Computed values

orthorhombic Nb3GaC (Cmcm), neutral Nb-site vacancy (15-fold site), periodic cell with 30 atoms / r2SCAN+SOC / DOS near E_F (about ±0.4 eV) 0.471 states/eV per atom
tetragonal CdCoO2 (P4/mmm) / MVS / DOS near E_F (about ±0.4 eV) 0.570 states/eV per atom / electron spin polarization in an energy window around E_F -97.18 % / largest atomic spin magnetic moment 2.746 μ_B
Mn2Pt9Sn (P4/mmm) / DFT-PBEsol / DOS near E_F (about ±0.4 eV) 0.719 states/eV per atom / electron spin polarization in an energy window around E_F 30.03 % / largest atomic spin magnetic moment 3.747 μ_B
orthorhombic Mo3CAs (Cmcm) / DFT-PBEsol / DOS near E_F (about ±0.4 eV) 0.718 states/eV per atom
tetragonal BaPdSi3 (I4mm) / DFT-r2SCAN / DOS near E_F (about ±0.4 eV) 0.323 states/eV per atom
LaPtPd4 (Cmmm) / DFT-HSE06 / DOS near E_F (about ±0.4 eV) 0.522 states/eV per atom
cubic AgSnBi (F-43m), substitutional Au on the Ag site, x_Au = 25% / LAK (remark: doubtful) / DOS near E_F (about ±0.4 eV) 0.349 states/eV per atom
hexagonal YRu6As4 (P-6m2), substitutional Si on the As site (9-fold site), substitution level 1/12 / DFT-r2SCAN / DOS near E_F (about ±0.4 eV) 0.546 states/eV per atom